Simulation summary

[r²SCAN] amorphous In-Ga oxide (In:Ga = 1:1), Ga atom (bonded to 4 O; 3.88 Å from the defect) at interstitial H (charge -1; as a hydroxyl; nearest metals Ga at 2.3 Å, Ga at 2.5 Å, In at 2.6 Å, Ga at 2.6 Å and In at 2.9 Å) (remark: not checked against measurements; a learned potential made the glass; metals trap two of the electrons, and in HSE06 such forms are almost never as stable as charge +1; includes a lasting rearrangement of the glass; without the cell's charged background, about 0.2 eV higher per unit of positive charge; with the core hole its sign may differ): initial-state Ga 1s binding-energy shift (relative to its element's mean in the defect-free film) = 0.01 eV, initial-state Ga 1s binding-energy shift (relative to the same atom without the defect) = -0.30 eV